r²SCAN shifted to the HSE06 gap gives monoclinic TlPu(AsO4)2 [C2/m, no. 12] a theoretical absorption onset relative to the band gap of 0.12 eV, a lowest photon energy with direct absorption coefficient α_dir ≥ 10 μm⁻¹ of 2.98 eV, a linear absorption coefficient (direct transitions, 589 nm) of 1.2 per μm and a photovoltaic efficiency limit of a 0.5 μm film from direct optical transitions of 19.6 %.
r²SCAN+U shifted to the HSE06 gap gives UVO5 [Pbcm] a theoretical absorption onset relative to the band gap of 0.73 eV, a lowest photon energy with direct absorption coefficient α_dir ≥ 10 μm⁻¹ of 3.50 eV, a linear absorption coefficient (direct transitions, 589 nm) of 0.00 per μm and a photovoltaic efficiency limit of a 0.5 μm film from direct optical transitions of 4.7 %.